Calculated properties

1. a-InGaZnO4, In atom (neighbours O at 2.04, 2.09, 2.09 and 2.60 Å; nearest metal Ga at 3.20 Å; 1.72 Å from the defect) at an O vacancy (charge +1; the missing O was bonded to 2 In and 1 Ga; nearest metals In at 1.7 Å, Ga at 1.9 Å, In at 2.3 Å, Ga at 3.7 Å and Ga at 3.7 Å): HSE06 on r²SCAN geometries (remark: not checked against measurements; a learned potential made the glass; this method's Ga and In couplings were 30 to 70% too small in two measured radicals; the isotropic part lacks core polarization; this form is never the stable one in HSE06) A_iso(¹¹⁵In) 1104 MHz, ¹¹⁵In hyperfine coupling tensor principal component (smallest in magnitude) 1034 MHz, ¹¹⁵In hyperfine coupling tensor principal component (intermediate in magnitude) 1039 MHz, strongest principal hyperfine coupling to the indium-115 nucleus 1240 MHz
2. amorphous phase of In-Ga-Zn-O with 2:3:1 cation stoichiometry, In atom (neighbours O at 2.06, 2.08, 2.10 and 2.16 Å; nearest metal Ga at 3.19 Å; 4.06 Å from the defect) at an O vacancy (charge +1; the missing O was bonded to 1 In, 1 Ga and 1 Zn; nearest metals Ga at 1.7 Å, Zn at 2.0 Å, In at 2.1 Å, In at 3.2 Å and Zn at 3.5 Å): DFT-r2SCAN (remark: not checked against measurements; a learned potential made the glass; this method's Ga and In couplings were 30 to 70% too small in two measured radicals; the isotropic part lacks core polarization; this form is never the stable one in HSE06) A_iso(¹¹⁵In) 238 MHz, ¹¹⁵In hyperfine coupling tensor principal component (smallest in magnitude) 234 MHz, ¹¹⁵In hyperfine coupling tensor principal component (intermediate in magnitude) 234 MHz, strongest principal hyperfine coupling to the indium-115 nucleus 245 MHz
3. amorphous phase of In-Ga-Zn-O with 10:1:1 cation stoichiometry, In atom (neighbours O at 2.13, 2.14, 2.16, 2.23 and 2.23 Å; nearest metal Zn at 3.09 Å; 2.7 Å from the defect) at an O vacancy (charge +1; the missing O was bonded to 4 In; nearest metals In at 2.2 Å, In at 2.3 Å, In at 2.4 Å and In at 2.7 Å): LAK on r²SCAN geometries (remark: not checked against measurements; a learned potential made the glass; it may ionize in a larger cell; the isotropic part lacks core polarization; this form is never the stable one in HSE06) A_iso(¹¹⁵In) 226 MHz, ¹¹⁵In hyperfine coupling tensor principal component (smallest in magnitude) 225 MHz, ¹¹⁵In hyperfine coupling tensor principal component (intermediate in magnitude) 225 MHz, strongest principal hyperfine coupling to the indium-115 nucleus 228 MHz
4. amorphous phase of In-Ga-Zn-O with 5:1:3 cation stoichiometry, In atom (neighbours O at 2.04, 2.07, 2.12 and 2.17 Å; nearest metal Zn at 2.95 Å; 2.57 Å from the defect) at an O vacancy (charge +1; the missing O was bonded to 4 In; nearest metals In at 2.0 Å, In at 2.3 Å, In at 2.4 Å, In at 2.6 Å and In at 3.7 Å): HSE06 on r²SCAN geometries (remark: not checked against measurements; a learned potential made the glass; it may ionize in a larger cell; this method's Ga and In couplings were 30 to 70% too small in two measured radicals; the isotropic part lacks core polarization; this form is never the stable one in HSE06) A_iso(¹¹⁵In) 66.3 MHz, ¹¹⁵In hyperfine coupling tensor principal component (smallest in magnitude) 64.1 MHz, ¹¹⁵In hyperfine coupling tensor principal component (intermediate in magnitude) 64.2 MHz, strongest principal hyperfine coupling to the indium-115 nucleus 70.6 MHz
5. amorphous phase of In-Ga-Zn-O with 1:1:2 cation stoichiometry, In atom (neighbours O at 2.14, 2.14, 2.15, 2.16, 2.33 and 2.35 Å; nearest metal In at 3.17 Å; 2.94 Å from the defect) at interstitial H (charge 0; as H on metal; nearest metals Zn at 1.8 Å, Ga at 2.7 Å, Zn at 2.9 Å, In at 2.9 Å and In at 3.2 Å): DFT-r2SCAN (remark: a learned potential made the glass; the structure isn't a minimum in HSE06; this method's Ga and In couplings were 30 to 70% too small in two measured radicals; the isotropic part lacks core polarization; this form is never the stable one in HSE06) A_iso(¹¹⁵In) -37.1 MHz, ¹¹⁵In hyperfine coupling tensor principal component (smallest in magnitude) -36.1 MHz, ¹¹⁵In hyperfine coupling tensor principal component (intermediate in magnitude) -37.1 MHz, strongest principal hyperfine coupling to the indium-115 nucleus -38.1 MHz
6. amorphous In-Ga-O with In:Ga = 1:1, In atom (neighbours O at 2.07, 2.08, 2.13, 2.17 and 2.31 Å; nearest metal Ga at 3.01 Å; 2.65 Å from the defect) at interstitial H (charge 0; as a hydroxyl; nearest metals Ga at 2.4 Å, Ga at 2.6 Å, In at 2.7 Å, In at 2.8 Å and Ga at 2.8 Å): DFT-r2SCAN (remark: not checked against measurements; a learned potential made the glass; this method's Ga and In couplings were 30 to 70% too small in two measured radicals; the isotropic part lacks core polarization; this form is never the stable one in HSE06) A_iso(¹¹⁵In) 384 MHz, ¹¹⁵In hyperfine coupling tensor principal component (smallest in magnitude) 358 MHz, ¹¹⁵In hyperfine coupling tensor principal component (intermediate in magnitude) 363 MHz, strongest principal hyperfine coupling to the indium-115 nucleus 432 MHz
7. amorphous In-Ga-Zn oxide (In:Ga:Zn = 2:1:1), In atom (neighbours O at 2.11, 2.13, 2.15, 2.21 and 2.30 Å; nearest metal Ga at 3.04 Å; 2.28 Å from the defect) at an O vacancy (charge +1; the missing O was bonded to 2 In and 2 Zn; nearest metals In at 2.1 Å, Zn at 2.2 Å, In at 2.3 Å, Zn at 2.5 Å and Zn at 3.5 Å): HSE06 on r²SCAN geometries (remark: not checked against measurements; a learned potential made the glass; it may ionize in a larger cell; this method's Ga and In couplings were 30 to 70% too small in two measured radicals; the isotropic part lacks core polarization; this form is never the stable one in HSE06) A_iso(¹¹⁵In) 831 MHz, ¹¹⁵In hyperfine coupling tensor principal component (smallest in magnitude) 807 MHz, ¹¹⁵In hyperfine coupling tensor principal component (intermediate in magnitude) 808 MHz, strongest principal hyperfine coupling to the indium-115 nucleus 877 MHz
8. amorphous phase of In-Ga-Zn-O with 4:1:1 cation stoichiometry, In atom (neighbours O at 2.05, 2.06, 2.13, 2.24 and 2.55 Å; nearest metal In at 3.40 Å; 2.56 Å from the defect) at interstitial H (charge 0; as H on metal; nearest metals In at 2.2 Å, In at 2.6 Å, Ga at 2.6 Å, In at 2.7 Å and In at 3.0 Å): HSE06 on r²SCAN geometries (remark: a learned potential made the glass; the structure isn't a minimum in HSE06; this method's Ga and In couplings were 30 to 70% too small in two measured radicals; the isotropic part lacks core polarization; this form is never the stable one in HSE06) A_iso(¹¹⁵In) -81.0 MHz, ¹¹⁵In hyperfine coupling tensor principal component (smallest in magnitude) -77.1 MHz, ¹¹⁵In hyperfine coupling tensor principal component (intermediate in magnitude) -82.8 MHz, strongest principal hyperfine coupling to the indium-115 nucleus -83.2 MHz
9. amorphous phase of In-Ga-Zn-O with 3:1:1 cation stoichiometry, In atom (neighbours O at 2.13, 2.13, 2.16, 2.22, 2.23 and 2.28 Å; nearest metal Zn at 3.03 Å; 5.09 Å from the defect) at an O vacancy (charge +1; the missing O was bonded to 4 In; nearest metals In at 1.9 Å, In at 2.1 Å, In at 2.3 Å, In at 2.8 Å and Zn at 3.8 Å): DFT-r2SCAN (remark: not checked against measurements; a learned potential made the glass; the structure isn't a minimum in HSE06; this method's Ga and In couplings were 30 to 70% too small in two measured radicals; the isotropic part lacks core polarization; this form is never the stable one in HSE06) A_iso(¹¹⁵In) 69.9 MHz, ¹¹⁵In hyperfine coupling tensor principal component (smallest in magnitude) 67.2 MHz, ¹¹⁵In hyperfine coupling tensor principal component (intermediate in magnitude) 67.2 MHz, strongest principal hyperfine coupling to the indium-115 nucleus 75.2 MHz
10. amorphous phase of In-Ga-Zn-O with 2:1:3 cation stoichiometry, In atom (neighbours O at 2.07, 2.09, 2.16 and 2.51 Å; nearest metal Ga at 2.96 Å; 2.2 Å from the defect) at an O vacancy holding one H (charge 0; as H on metal; the missing O was bonded to 2 In, 1 Ga and 1 Zn; nearest metals Zn at 2.1 Å, In at 2.2 Å, In at 2.2 Å, Ga at 2.2 Å and Zn at 3.4 Å): LAK on r²SCAN geometries (remark: not checked against measurements; a learned potential made the glass; the isotropic part lacks core polarization; this form is never the stable one in HSE06) A_iso(¹¹⁵In) 1309 MHz, ¹¹⁵In hyperfine coupling tensor principal component (smallest in magnitude) 1230 MHz, ¹¹⁵In hyperfine coupling tensor principal component (intermediate in magnitude) 1237 MHz, strongest principal hyperfine coupling to the indium-115 nucleus 1460 MHz
11. amorphous phase of In-Ga-Zn-O with 3:1:2 cation stoichiometry, In atom (neighbours O at 2.11, 2.12, 2.16, 2.19, 2.21 and 2.24 Å; nearest metal In at 3.13 Å; 4.6 Å from the defect) at an O vacancy (charge +1; the missing O was bonded to 2 In and 1 Ga; nearest metals Ga at 1.7 Å, In at 2.2 Å, In at 2.4 Å, Ga at 3.2 Å and Zn at 3.4 Å): HSE06 on r²SCAN geometries (remark: not checked against measurements; a learned potential made the glass; it may ionize in a larger cell; this method's Ga and In couplings were 30 to 70% too small in two measured radicals; the isotropic part lacks core polarization; this form is never the stable one in HSE06) A_iso(¹¹⁵In) 66.5 MHz, ¹¹⁵In hyperfine coupling tensor principal component (smallest in magnitude) 62.2 MHz, ¹¹⁵In hyperfine coupling tensor principal component (intermediate in magnitude) 62.6 MHz, strongest principal hyperfine coupling to the indium-115 nucleus 74.7 MHz
12. amorphous In-Zn oxide (In:Zn = 1:2), In atom (neighbours O at 2.08, 2.08, 2.10 and 2.36 Å; H at 1.96 and 2.10 Å; nearest metal Zn at 2.96 Å; 1.91 Å from the defect) at an O vacancy holding two H (charge +1; as two H on metals; the missing O was bonded to 1 In and 3 Zn; nearest metals Zn at 1.7 Å, In at 1.9 Å, Zn at 2.2 Å, Zn at 2.7 Å and In at 3.2 Å): HSE06 on r²SCAN geometries (remark: a learned potential made the glass; this method's Ga and In couplings were 30 to 70% too small in two measured radicals; the isotropic part lacks core polarization; this form is never the stable one in HSE06) A_iso(¹¹⁵In) -278 MHz, ¹¹⁵In hyperfine coupling tensor principal component (smallest in magnitude) -256 MHz, ¹¹⁵In hyperfine coupling tensor principal component (intermediate in magnitude) -284 MHz, strongest principal hyperfine coupling to the indium-115 nucleus -293 MHz
13. amorphous phase of In-Ga-Zn-O with 3:2:1 cation stoichiometry, In atom (neighbours O at 2.08, 2.15, 2.15, 2.27 and 2.55 Å; nearest metal Zn at 3.13 Å; 2.15 Å from the defect) with the most spin in its sphere at an O vacancy (charge +1; the missing O was bonded to 2 In and 2 Ga; nearest metals In at 2.1 Å, Ga at 2.3 Å, In at 2.3 Å, Ga at 2.4 Å and In at 3.0 Å): DFT-r2SCAN (remark: not checked against measurements; a learned potential made the glass; it may ionize in a larger cell; this method's Ga and In couplings were 30 to 70% too small in two measured radicals; the isotropic part lacks core polarization; this form is never the stable one in HSE06) A_iso(¹¹⁵In) 3278 MHz, ¹¹⁵In hyperfine coupling tensor principal component (smallest in magnitude) 3228 MHz, ¹¹⁵In hyperfine coupling tensor principal component (intermediate in magnitude) 3229 MHz, strongest principal hyperfine coupling to the indium-115 nucleus 3376 MHz
14. amorphous In-Zn oxide (In:Zn = 1:3), In atom (neighbours O at 2.12, 2.16, 2.21, 2.23, 2.28 and 2.28 Å; nearest metal Zn at 3.05 Å; 3.59 Å from the defect) at an O vacancy (charge +1; the missing O was bonded to 2 In and 1 Zn; nearest metals Zn at 1.8 Å, In at 2.2 Å, In at 2.3 Å, Zn at 3.2 Å and Zn at 3.3 Å): LAK on r²SCAN geometries (remark: not checked against measurements; a learned potential made the glass; it may ionize in a larger cell; the isotropic part lacks core polarization; this form is never the stable one in HSE06) A_iso(¹¹⁵In) 41.6 MHz, ¹¹⁵In hyperfine coupling tensor principal component (smallest in magnitude) 41.0 MHz, ¹¹⁵In hyperfine coupling tensor principal component (intermediate in magnitude) 41.2 MHz, strongest principal hyperfine coupling to the indium-115 nucleus 42.5 MHz
15. amorphous In-Ga-Zn oxide (In:Ga:Zn = 2:1:2), In atom (neighbours O at 2.08, 2.09, 2.10 and 2.10 Å; nearest metal Zn at 3.19 Å; 4.7 Å from the defect) at an O vacancy (charge +1; the missing O was bonded to 1 In, 1 Ga and 1 Zn; nearest metals Ga at 1.7 Å, Zn at 2.0 Å, In at 2.1 Å, In at 3.3 Å and Zn at 3.4 Å): DFT-r2SCAN (remark: not checked against measurements; a learned potential made the glass; the structure isn't a minimum in HSE06; this method's Ga and In couplings were 30 to 70% too small in two measured radicals; the isotropic part lacks core polarization; this form is never the stable one in HSE06) A_iso(¹¹⁵In) 50.5 MHz, ¹¹⁵In hyperfine coupling tensor principal component (smallest in magnitude) 48.5 MHz, ¹¹⁵In hyperfine coupling tensor principal component (intermediate in magnitude) 48.6 MHz, strongest principal hyperfine coupling to the indium-115 nucleus 54.5 MHz
16. amorphous In-Ga-O with In:Ga = 2:1, In atom (neighbours O at 2.09, 2.12, 2.16, 2.23 and 2.24 Å; nearest metal Ga at 3.16 Å; 4.3 Å from the defect) at an O vacancy (charge +1; the missing O was bonded to 1 In and 2 Ga; nearest metals Ga at 1.8 Å, Ga at 2.1 Å, In at 2.3 Å, In at 3.1 Å and In at 3.5 Å): HSE06 on r²SCAN geometries (remark: not checked against measurements; a learned potential made the glass; it may ionize in a larger cell; this method's Ga and In couplings were 30 to 70% too small in two measured radicals; the isotropic part lacks core polarization; this form is never the stable one in HSE06) A_iso(¹¹⁵In) 108 MHz, ¹¹⁵In hyperfine coupling tensor principal component (smallest in magnitude) 107 MHz, ¹¹⁵In hyperfine coupling tensor principal component (intermediate in magnitude) 107 MHz, strongest principal hyperfine coupling to the indium-115 nucleus 110 MHz
17. amorphous In-Ga-Zn oxide (In:Ga:Zn = 1:2:1), In atom (neighbours O at 2.08, 2.12, 2.12, 2.18 and 2.23 Å; nearest metal Ga at 2.92 Å; 4.0 Å from the defect) at an O vacancy (charge +1; the missing O was bonded to 1 In, 1 Ga and 1 Zn; nearest metals In at 1.9 Å, Zn at 2.0 Å, Ga at 2.6 Å, Ga at 3.7 Å and Ga at 3.9 Å): DFT-r2SCAN (remark: not checked against measurements; a learned potential made the glass; this method's Ga and In couplings were 30 to 70% too small in two measured radicals; the isotropic part lacks core polarization; this form is never the stable one in HSE06) A_iso(¹¹⁵In) 21.9 MHz, ¹¹⁵In hyperfine coupling tensor principal component (smallest in magnitude) 21.2 MHz, ¹¹⁵In hyperfine coupling tensor principal component (intermediate in magnitude) 21.4 MHz, strongest principal hyperfine coupling to the indium-115 nucleus 23.3 MHz
18. amorphous In-Zn-O with In:Zn = 2:1, In atom (neighbours O at 2.08, 2.10, 2.13, 2.18 and 2.23 Å; nearest metal In at 3.12 Å; 4.67 Å from the defect) at an O vacancy (charge +1; the missing O was bonded to 3 In; nearest metals In at 1.5 Å, In at 1.9 Å, In at 3.4 Å, Zn at 3.5 Å and In at 3.5 Å): HSE06 on r²SCAN geometries (remark: not checked against measurements; a learned potential made the glass; it may ionize in a larger cell; this method's Ga and In couplings were 30 to 70% too small in two measured radicals; the isotropic part lacks core polarization; this form is never the stable one in HSE06) A_iso(¹¹⁵In) 105 MHz, ¹¹⁵In hyperfine coupling tensor principal component (smallest in magnitude) 103 MHz, ¹¹⁵In hyperfine coupling tensor principal component (intermediate in magnitude) 103 MHz, strongest principal hyperfine coupling to the indium-115 nucleus 110 MHz
19. amorphous In-Zn-O with In:Zn = 1:5, In atom (neighbours O at 2.09, 2.10, 2.14, 2.20 and 2.57 Å; nearest metal Zn at 2.95 Å; 2.24 Å from the defect) at an O vacancy (charge +1; the missing O was bonded to 3 In; nearest metals In at 2.0 Å, In at 2.0 Å, In at 2.2 Å, Zn at 3.2 Å and Zn at 3.2 Å): DFT-r2SCAN (remark: not checked against measurements; a learned potential made the glass; it may ionize in a larger cell; this method's Ga and In couplings were 30 to 70% too small in two measured radicals; the isotropic part lacks core polarization; this form is never the stable one in HSE06) A_iso(¹¹⁵In) 421 MHz, ¹¹⁵In hyperfine coupling tensor principal component (smallest in magnitude) 391 MHz, ¹¹⁵In hyperfine coupling tensor principal component (intermediate in magnitude) 397 MHz, strongest principal hyperfine coupling to the indium-115 nucleus 476 MHz